## neutral H atom interacting with a neutral Ir atom in vacuum, energetically most favorable electronic state identified
scalar-relativistic r2SCAN results
ε$_{HOMO}$(R = 0.7 Å): -6.50 eV
ε$_{HOMO}$(R = 0.8 Å): -6.47 eV
ε$_{HOMO}$(R = 0.9 Å): -4.70 eV
ε$_{HOMO}$(R = 1 Å): -4.73 eV
ε$_{HOMO}$(R = 1.1 Å): -4.76 eV
ε$_{HOMO}$(R = 1.2 Å): -4.80 eV

## wz-Ga$_{0.75}$Sc$_{0.25}$N with a cation-site Gd concentration of 2.08%, no applied stress, one SQS realization with cell contents Ga$_{35}$Sc$_{12}$GdN$_{48}$
r2SCAN+rVV10 results
remark: not checked against measurements
static dielectric constant perpendicular to c at fixed strain: 10.56
static k value along c at fixed strain: 12.81

## aluminum nitride (AlN), Si interstitial defect ($\mathrm{Si_{i}}$), in the q = +2 charge state
HSE06 hybrid DFT results
remark: rough, as a distortion around the defect is nearly unstable
Si–N stretching force constant for the 3 nearest N neighbors: 11.8 eV/Å²
Si–Al stretching force constant for the 3 nearest Al neighbors: 8.8 eV/Å²
Si–Al stretching force constant for the 4th to 6th nearest Al atoms: 9.4 eV/Å²

## a-SiN:H with 20 at.% H (Si$_{44}$N$_{62}$H$_{26}$ model), one H2O molecule, single-cell bottleneck in a ring containing 9 silicon and 9 nitrogen atoms, center-to-nearest-atom distance 1.4 Å in the pristine glass, closest approach 1.49 Å between H and N, evaluated at the transition state
r2SCAN+rVV10 results
remark: the glass is a bond-switching model; for the intact gas, which may also react with the glass
highest harmonic frequency from the guest-only partial Hessian: 3670 cm⁻¹
harmonic vibrational frequency of the guest's 2nd highest mode with the glass atoms frozen: 2990 cm⁻¹
3rd highest harmonic vibrational wavenumber of the guest in the rigid glass: 1660 cm⁻¹
rigid-host harmonic frequency ω of guest mode 4 (in descending order of frequency): 940 cm⁻¹
rigid-host harmonic frequency ω of guest mode 5 (in descending order of frequency): 690 cm⁻¹
rigid-host harmonic frequency ω of guest mode 6 (in descending order of frequency): 500 cm⁻¹

## the reaction cyclo[CH(O)CHCH2CH2CHCH]* + O* → cyclo[CH(O)CHCH2CHCHCH]* + OH* on Ir(111)
harmonic transition-state theory on RPBE//rev-vdW-DF2 results
remark: a lower path, on which other bonds change too, may exist
log10 of the forward rate coefficient in s⁻¹ per surface site at 200 °C, for unit coverages of the reactants: 1.6
log10 of the forward rate coefficient in s⁻¹ per surface site at 300 °C, for unit coverages of the reactants: 3.6
log10 of the forward rate coefficient in s⁻¹ per surface site at 400 °C, for unit coverages of the reactants: 5.1
log10 of the reverse rate constant in s⁻¹ at 300 °C, per site at unit coverages: 0.3

## amorphous In-Ga-Zn-O (In:Ga:Zn = 3:1:1), O atom (bonded to 4 In; to 3 In without the defect; 2.57 Å from the defect) at interstitial H (charge -1; as H on metal; nearest metals In at 1.8 Å, Ga at 1.8 Å, In at 3.1 Å, Ga at 3.1 Å and In at 3.4 Å)
HSE06 on r2SCAN geometries results
remark: such values missed their lab check; a learned potential made the glass; usually not the lowest form at this charge
nuclear quadrupole coupling constant C_Q of ¹⁷O: 4.45 MHz

## rutile-type iridium dioxide
r2SCAN + Boltzmann transport with electron-phonon scattering results
remark: this method missed its lab check on Hall coefficients for a constant mean free path
weak-field ordinary Hall coefficient at 295 K with the magnetic field along the a axis: 2.79 ×10⁻¹⁰ m³/C
low-field ordinary Hall coefficient R$_{H}$ at 295 K for B ∥ c: -1.25 ×10⁻¹⁰ m³/C
ordinary Hall coefficient R$_{0}$ in the weak-field limit at 295 K, averaged over directions (negative for electron-like carriers): 1.44 ×10⁻¹⁰ m³/C
phonon-limited Hall mobility at 295 K from direction-averaged transport coefficients: 17 cm2/V·s

## interfacial hydrogen interstitial in coincidence-matched C54-TiSi$_{2}$(001)/TiN(111) with the TiN slab terminated by Ti, one solute atom per 1.38 nm², matched at 7:19 surface cells, rotated by 4.2°, TiN strained by -3.1% and -3.6%, with a the shortest axis and c the longest
r2SCAN meta-GGA results
remark: this method missed its lab check; an idealized interface, with no sites tried inside the TiN; may not be fully relaxed; the host has moments that may be an artifact; the interface was relaxed in a higher electronic state; the conductor would break within itself first
change in ideal work of separation per segregant atom, Rice-Wang thermodynamic model, segregant on the TiN fracture surface (negative if embrittling): -0.76 eV
solute-induced change in the work of separation per unit area, with the solute left on the TiN fracture surface: -0.09 J/m^2

## the reaction cyclo[C(CHC)CHCHCHCHCH]* + O* → cyclo[C(CHC)CHCCHCHCH]* + OH* on Ru(0001)
r2SCAN+rVV10//rev-vdW-DF2 results
remark: not checked against measurements
reaction energy with each species adsorbed separately: 1.09 eV

## F-43m phase of InAs with S-for-As substitution at 6.25% of the As positions (doping level 1.1×10²¹ cm⁻³), without spin-orbit coupling, r2SCAN+rVV10 cell size and shape kept as before doping, periodically spaced neutral dopants
TASK on r2SCAN geometries results
remark: not checked against measurements
dopant-induced VB edge shift (host-core reference): -0.140 eV
fraction of spectral weight preserved at the valence band edge: 95 %
fraction of the valence band edge state on sulfur: 2.1 %
ΔE$_{C}$ on doping (host-core aligned): -0.195 eV
spectral weight retained by the conduction band edge: 98 %
atom-projected weight of S at the conduction band edge E$_{C}$: 2.9 %

## substitutional N at the O site in a-InGaZnO with In:Ga:Zn = 1:1:4, site: O, original coordination: 2 Ga (1.85, 1.85 Å) + 1 Zn (1.92 Å), Fermi level: CBM, reference states: ½N$_{2}$ and ½O$_{2}$
HSE06 hybrid DFT results
remark: a learned potential made the glass; not checked against measurements, and a related check on crystals missed; one site in one model
formation energy at charge +1: 5.51 eV
formation energy at charge -1: 3.66 eV

## α-titanium (P6$_{3}$/mmc), migration of the $\mathrm{W_{Ti}}$–$\mathrm{Vac_{Ti}}$ pair, path: the lowest for long-range travel within one plane
RPBE results
remark: a rival form or path lies close; the same calculation in PBEsol missed its lab check
minimum eigenvalue of ΔP$_{ij}$ = P$_{ij}$(saddle) − ⟨P$_{ij}$(ground state)⟩, averaged over orientations, P being the elastic dipole tensor (positive for expansion): -4.7 eV
intermediate principal value of the saddle-point elastic dipole tensor relative to the orientation-averaged ground state (positive = expansive): -3.5 eV
maximum eigenvalue of the elastic dipole difference P$_{saddle}$ − ⟨P$_{gs}$⟩, with ⟨ ⟩ the average over orientations (positive = expansive): 5.0 eV